DFT results

According to r2SCAN, ordered PbS$_{0.25}$Te$_{0.75}$ [C2/m] (+0.75% uniaxial strain along [010]) (remark: without LO-TO splitting) has a highest phonon wavenumber at q = 0 (without LO–TO splitting) of 154 cm-1.